clean TiN(100), reaction RuCpEt(CO)2 → Ru(C5H5)Et(CO)* + CO* (RuCpEt(CO)2 = dicarbonyl(cyclopentadienyl)(ethyl)ruthenium) at a full inhibitor layer of acetylacetone (enol) (bound by Hacac → C5H7O2* + ½ H2; 3.4 per nm²), less one molecule per cell,, slab cell with a surface area of 1.78 nm² by rev-vdW-DF2//r2SCAN+rVV10 (remark: not checked against measurements; an unconfirmed saddle) => transition-state energy relative to the separated reactants 1.81 eV, change in transition-state energy on inhibition, inhibited minus uninhibited, most favourable site on each surface 2.01 eV
a-Si₃N₄ with an areal density of 4.3 per nm² for NH₂ and 4.3 per nm² for NH, reaction N-H* + Ru(EtCp)2 → N-Ru(EtCp)* + EtCpH (Ru(EtCp)2 = bis(ethylcyclopentadienyl)ruthenium) at a full inhibitor layer of octylphosphonic acid (bound by OctPO3H2 + NH2* → PC8H18O3* + NH3; 4.3 per nm²), less one molecule per cell,, slab cell with a surface area of 1.16 nm² by ωB97M-V//r2SCAN+rVV10 (remark: not checked against measurements; from a constrained structure, not a true saddle; its edge-sharing tetrahedra may be unusually reactive; one patch of a glass that a learned potential made; the reference layer relaxed to a lower form; the slab has a lower form) => transition-state energy relative to the separated reactants 6.31 eV, Ea from the adsorbed state 7.04 eV, change in transition-state energy on inhibition, inhibited minus uninhibited, most favourable site on each surface 4.32 eV
clean (111) facet of Cu, reaction [C6H6N]* + AlCl3 → Cl* + [C6H6N]AlCl2 at a full inhibitor layer of aniline (bound by aniline → C6H6N* + ½ H2; 5.4 per nm²), slab cell with a surface area of 1.48 nm² by optB88-vdW//r2SCAN+rVV10 (remark: not checked against measurements; a lower path may exist; a surface atom is drawn up, over an unknown barrier; an inhibitor lifts off the surface, over an unknown barrier; from a constrained structure, not a true saddle; includes a rearrangement of the surface) => transition-state energy relative to the separated reactants 1.62 eV, Ea from the adsorbed state 2.40 eV
bare W(110), reaction [C4H9S]* + Hf(OtBu)4 → OtBu* + [C4H9S]Hf(OtBu)3 (Hf(OtBu)4 = tetrakis(tert-butoxo)hafnium) at a full inhibitor layer of butanethiol (bound by BuSH → C4H9S* + ½ H2; 6.1 per nm²), 1.48 nm² cell by rev-vdW-DF2//r2SCAN+rVV10 (remark: not checked against measurements; a surface atom is drawn up, over an unknown barrier; an inhibitor lifts off the surface, over an unknown barrier; from a constrained structure, not a true saddle) => transition-state energy relative to the separated reactants 8.84 eV, Ea from the adsorbed state 9.38 eV
amorphous Al₂O₃ surface with an OH density of 7.2 nm⁻², reaction O-H* + AlMe2(OiPr) → O-AlMe2* + iPrOH (AlMe2(OiPr) = isopropoxodimethylaluminium) at a full inhibitor layer of aniline (bound by aniline + OH* → C6H6N* + H2O; 4.5 per nm²), less one molecule per cell,, slab cell with a surface area of 1.11 nm² by HSE06-D3(BJ)//r2SCAN+rVV10 (remark: not checked against measurements; one patch of a glass that a learned potential made; the slab has a lower form; the top may be a constrained point on the way into the layer) => transition-state energy relative to the separated reactants 0.14 eV, change in transition-state energy on inhibition, inhibited minus uninhibited, most favourable site on each surface 2.55 eV
bare Ru(0001), reaction Hf(NO3)4 → HfN4O12* (with its ring open) at a full inhibitor layer of acetylacetone (enol) (bound by Hacac → C5H7O2* + ½ H2; 2.5 per nm²), less one molecule per cell,, 1.57 nm² cell by r2SCAN+rVV10 (remark: not checked against measurements; other bonds change too; the true top may be higher) => transition-state energy relative to the separated reactants -5.01 eV
amorphous HfO₂ surface with an OH density of 6.7 nm⁻², reaction HfCl4 → HfCl3* + Cl* at a full inhibitor layer of phenylphosphonic acid (bound by PhPO3H2 + OH* → PC6H5O3* + H* + H2O; 3.3 per nm²), less one molecule per cell,, slab cell with a surface area of 1.19 nm² by HSE06-D3(BJ)//r2SCAN+rVV10 (remark: not checked against measurements; one patch of a glass that a learned potential made) => transition-state energy relative to the separated reactants -0.85 eV, Ea from the adsorbed state 0.80 eV, change in transition-state energy on inhibition, inhibited minus uninhibited, most favourable site on each surface 1.52 eV
bare cubic TaN(100), distorted, reaction Ta(NMe2)5 → Ta(NMe2)4* + NMe2* (Ta(NMe2)5 = pentakis(dimethylamido)tantalum) at a full inhibitor layer of aniline (bound by aniline → C6H6N* + ½ H2; 3.9 per nm²), less one molecule per cell,, 1.54 nm² cell by rev-vdW-DF2//r2SCAN+rVV10 (remark: not checked against measurements; from a constrained structure, not a true saddle; its electronic state is in doubt; the ideal slab's distortion is peculiar to this cell) => transition-state energy relative to the separated reactants 1.68 eV, Ea from the adsorbed state 2.54 eV, change in transition-state energy on inhibition, inhibited minus uninhibited, most favourable site on each surface 3.69 eV
amorphous SiO₂ surface with an OH density of 4.1 nm⁻², reaction [C6H5O]* + MoO2Cl2 → Cl* + [C6H5O]MoO2Cl at a full inhibitor layer of phenol (bound by phenol + OH* → C6H5O* + H2O; 4.1 per nm²), slab cell with a surface area of 1.45 nm² by optB88-vdW//r2SCAN+rVV10 (remark: not checked against measurements; one patch of a glass that a learned potential made; the slab has a lower form) => transition-state energy relative to the separated reactants 1.53 eV, Ea from the adsorbed state 2.15 eV, ΔE_rxn (separated reactants → adsorbed products) 0.41 eV, reaction energy to the fully separated products, referenced to the separated reactants 1.32 eV
4H-SiC(0001) with 1 ML of H (one atop each surface Si), reaction Si-H* + Ru(PhEt)(Et-chd) → Si-Ru(Et-chd)(PhEt·H)* (Ru(PhEt)(Et-chd) = (1-ethyl-1,4-cyclohexadiene)(ethylbenzene)ruthenium), slab cell with a surface area of 0.98 nm² by HSE06-D3(BJ)//r2SCAN+rVV10 (remark: r2SCAN+rVV10 missed its lab check on barriers; a higher saddle may lie on the way; a lower path may exist; on the hexagonally stacked one of this polytype's two terraces) => transition-state energy relative to the separated reactants 1.49 eV
clean (110) facet of Mo, reaction Mo(CO)6 → Mo(CO)5* + CO* at a full inhibitor layer of octylphosphonic acid (bound by OctPO3H2 → PC8H18O3* + ½ H2; 5.9 per nm²), slab cell with a surface area of 1.54 nm² by optB88-vdW//r2SCAN+rVV10 (remark: not checked against measurements; from a constrained structure, not a true saddle; the inhibitors move aside, over an unknown barrier) => transition-state energy relative to the separated reactants 13.73 eV, Ea from the adsorbed state 14.22 eV, change in transition-state energy on inhibition, inhibited minus uninhibited, most favourable site on each surface 18.04 eV
bare NiSi(010), in the setting Pnma, whose b is the shortest axis, reaction Hf(NMe2)4 → Hf(NMe2)3* + NMe2* (Hf(NMe2)4 = tetrakis(dimethylamido)hafnium) at a full inhibitor layer of butanethiol (bound by BuSH → C4H9S* + H*; 4.4 per nm²), less one molecule per cell,, 1.13 nm² cell by optB88-vdW//r2SCAN+rVV10 (remark: not checked against measurements; from a constrained structure, not a true saddle; the reference layer relaxed to a lower form; the slab has a lower form) => transition-state energy relative to the separated reactants 2.78 eV, change in transition-state energy on inhibition, inhibited minus uninhibited, most favourable site on each surface 4.77 eV